Simulation summary

* Sr2Pt4Si3 in I-4m2, no. 119, biaxially strained by -3% in the (100) plane: DFT (LDA) mean density of states in a window of roughly ±0.2 eV centred on EF 0.547 states/eV per atom, total energy per atom referenced to zero strain 19.75 meV/atom, average in-plane stress (tensile positive) -5.751 GPa
* RhCo3 in P-6m2, no. 187, at the lattice parameters of FeCo3: DFT (r2SCAN) mean density of states in a window of roughly ±0.2 eV centred on EF 0.794 states/eV per atom, average band velocity magnitude at EF 3.930 10⁵ m/s, spin polarization near EF -61.79 %, largest atomic spin magnetic moment 1.950 Bohr magnetons
* TaPt3 in Pm-3m, no. 221, biaxially strained by +1% in the (110) plane: TM mean density of states in a window of roughly ±0.2 eV centred on EF 1.259 states/eV per atom, average band velocity magnitude at EF 2.509 10⁵ m/s, total energy per atom referenced to zero strain 3.589 meV/atom, average in-plane stress (tensile positive) 3.850 GPa
* EuSi2 in I4_1/amd, no. 141: DFT (PBEsol) (remark: doubtful) mean density of states in a window of roughly ±0.2 eV centred on EF 0.646 states/eV per atom
* ordered Y2CoIn0.5Ga1.5 in Cm, no. 8, +3% [010] uniaxial strain, lateral dimensions fixed: DFT (LDA) mean density of states in a window of roughly ±0.2 eV centred on EF 0.969 states/eV per atom
* W5Ag3 in Cmm2: DFT (PBEsol) mean density of states in a window of roughly ±0.2 eV centred on EF 0.590 states/eV per atom
* NbIrAgAl in P4_2/mmc, no. 131: SCAN mean density of states in a window of roughly ±0.2 eV centred on EF 0.461 states/eV per atom
* ZrV2C2 in Immm, on the lattice of ZrNb2C2: DFT (r2SCAN) mean density of states in a window of roughly ±0.2 eV centred on EF 0.448 states/eV per atom
* FeCl4 in I-42m, no. 121: r²SCAN+D3(BJ) mean density of states in a window of roughly ±0.2 eV centred on EF 0.948 states/eV per atom, spin polarization near EF 99.96 %, largest atomic spin magnetic moment 3.421 Bohr magnetons
* Ga5P4As in R-3m, on the lattice of In5P4As: r²SCAN+SOC (remark: doubtful) mean density of states in a window of roughly ±0.2 eV centred on EF 0.418 states/eV per atom
* theta-TaN in P-6m2, no. 187, [1-100], [11-20] shear strain component = +4.5%: r²SCAN+SOC mean density of states in a window of roughly ±0.2 eV centred on EF 0.016 states/eV per atom
* NbGe in Immm, no. 71, under uniaxial strain of -1.5% in the [100] direction: BEEF-vdW mean density of states in a window of roughly ±0.2 eV centred on EF 0.310 states/eV per atom, average band velocity magnitude at EF 3.182 10⁵ m/s